Calculated properties

B32 LiGa, Vac_Ga^{0} defect, 32-atom cell, Li-rich by PBEsol (remark: doubtful) => defect formation enthalpy ΔHf -0.05 eV
SiGe7 (Amm2), B substituting for Ge (site 2 of 5), 1 in 28 by PET-MAD-S 1.6 (machine-learned potential) => substitutional energy 0.62 eV
WMoSTe3 (P3m1), neutral W vacancy, 24-atom cell, from the pure elements by PET-MAD-S 1.6 (machine-learned potential) (remark: doubtful: it includes the strain energy of another functional's geometry) => defect formation enthalpy ΔHf 2.69 eV
hafnium germanate (P2/c, #13) by MACE-MPA-0 (machine-learned potential) => formation enthalpy -2.68 eV atom⁻¹
W2SSe3 (P21/m), sheet, 2 layers by HSE06@PBE => calculated band-gap energy 1.80 eV
MgCd3O4 (P3m1, #156) by SevenNet-0 (machine-learned potential) => average volume per atom 15.8 A^3/atom
(10-10)-oriented RhCo surface (P63/mmc, #194), 6.8 Å film by PBEsol => workfunction 5.04 eV
HfZr3O8 (P1, #1) by revPBE (remark: doubtful: it includes the strain energy of another functional's geometry) => mixing enthalpy with respect to P21/c HfO2 and P21/c ZrO2 0.386 meV per atom
scandium aluminate (Cm, #8) by MACE-MPA-0 (machine-learned potential) => formation enthalpy -3.31 eV atom⁻¹
ZrNBr, P substituting for N in a sheet, 1 in 8 by PET-OMat-S (machine-learned potential) => substitutional energy 3.01 eV
(001)-oriented Na2LiNi3O6 surface (P-1, #2), 18.6 Å film by PBEsol => workfunction 3.50 eV
(11-20)-oriented LaY2LuO6 surface (P3m1, #156), 5.5 Å film by RPBE => ionization potential 3.63 eV
altaite (lead telluride), (110)-oriented surface, 13.9 Å film by PET-OMat-S (machine-learned potential) => E_surf 0.21 J/m²
Ga2AlAs3 (Cm, #8), Vac_As^{0} defect (next to 1 Al and 3 Ga), 30-atom cell by PBEsol (remark: doubtful) => M_tot per cell 0.089 μ_B, maximum atom-resolved spin moment 0.011 μ_B
TiMo3S4Se4 (Pmm2, #25), Vac_Mo^{0} defect (site 1 of 3), 24-atom cell, from the pure elements by r2SCAN+rVV10 => defect formation enthalpy ΔHf 2.90 eV
ZrTiVN3 (P3m1), neutral N vacancy (next to 3 Ti and 3 V), 24-atom cell, from the pure elements by TPSS (remark: doubtful: it includes the strain energy of another functional's geometry) => defect formation enthalpy ΔHf 1.82 eV